Computed values

formula & functional & remark & result \\
\hline
Cr(110) coating on Pb-terminated PbTiO$_3$(100) & r2SCAN+rVV10 & the interface didn't stay intact; this method failed a lab check: a work of adhesion's change between two substrates & work of separation (WoS) 1.31 J/m^2; metal–substrate work of adhesion W$_a$ (not exceeding 2σ_metal) 1.31 J/m^2; θ$_c$ 126 ° \\
Yb in contact with InGaAs$_2$(110) & r2SCAN with HSE06 band edges & this method failed a lab check: a barrier's change between two contacts on one III–V crystal; this method failed a lab check: a barrier's change between two nitrides or other such compounds on Si or Ge & electron Schottky barrier 0.03 eV; hole Schottky barrier 0.49 eV \\
triclinic HfZrO$_4$(101) [baddeleyite (-101)] covered by cubic Ag(110) & r2SCAN+rVV10 with HSE06 band edges & this method failed a lab check: a barrier's change between two metals on one substrate & electron Schottky barrier 1.63 eV; hole Schottky barrier 3.74 eV \\
tetragonal LaOBr(001) covered by cubic YSe(100) & r2SCAN+rVV10 with HSE06 band edges & this method failed a lab check: a barrier's change between two metals on one substrate & electron Schottky barrier 0.40 eV; hole Schottky barrier 4.63 eV \\
F-43m ZnS(110) on P63/mmc LiO(11-20) & r2SCAN+rVV10 with HSE06 band edges & - & band offset VBM(ZnS) − VBM(LiO) 0.61 eV; band offset CBM(ZnS) − CBM(LiO) -0.35 eV \\
hexagonal Ti(10$\bar{1}$0)/orthorhombic SrN$_6$(001) & r2SCAN+rVV10 & - & d$_{min}$ (film–substrate) 1.86 Å; interfacial dipole shift 1.06 eV \\
GaSe/PtSeTe van der Waals heterostructure & r2SCAN+rVV10 with HSE06 band edges & - & band offset CBM(GaSe) − CBM(PtSeTe) 0.353 eV \\
Pnma Ca3AsN(110) on P42/mbc PdSe(100) & r2SCAN+rVV10 & - & work of interfacial separation 1.68 J/m^2; d$_{min}$ (film–substrate) 2.05 Å; interfacial dipole shift -2.68 eV \\
I4/mcm TlSe(110) on P-4m2 Ga2AsP(001) [zincblende (100)] & r2SCAN+rVV10 & - & work of interfacial separation 0.46 J/m^2; d$_{min}$ (film–substrate) 2.43 Å; interfacial dipole shift -1.02 eV \\
Ir(111) coating on MoSi$_2$(101) & r2SCAN+rVV10 & - & interlayer distance at the interface 1.81 Å \\
Fd-3m HfW2(100) on Fm-3m NaCl(100) & r2SCAN+rVV10 & - & d$_{min}$ (film–substrate) 2.56 Å; interfacial dipole shift 0.99 eV \\
Bi(0001) coating on LaOBr(001) & r2SCAN+rVV10 & this method failed a lab check: a work of adhesion's change between two substrates & work of separation (WoS) 0.26 J/m^2; metal–substrate work of adhesion W$_a$ (not exceeding 2σ_metal) 0.26 J/m^2; θ$_c$ 100 ° \\
Cr in contact with AlGaAs$_2$(001) & r2SCAN with HSE06 band edges & this method failed a lab check: a barrier's change between two contacts on one III–V crystal; this method failed a lab check: a barrier's change between two nitrides or other such compounds on Si or Ge & electron Schottky barrier 0.93 eV; hole Schottky barrier 0.81 eV \\
cubic ZrN(100)/cubic LuS(100) & r2SCAN+rVV10 & - & work of interfacial separation 1.10 J/m^2; d$_{min}$ (film–substrate) 2.32 Å; work function of ZrN minus that of LuS -0.20 eV \\
crystalline TiZrN$_2$ on amorphous ZrO$_2$, interfacial oxygen 4.5 nm⁻² & r2SCAN meta-GGA & a learned potential made the glass & separated-electrode WF 5.827 eV \\
cubic GeTe(110) covered by rhombohedral LaAlO$_3$(11$\bar{2}$0) & r2SCAN+rVV10 with HSE06 band edges & - & band offset VBM(LaAlO$_3$) − VBM(GeTe) -3.25 eV; band offset CBM(LaAlO$_3$) − CBM(GeTe) 1.71 eV \\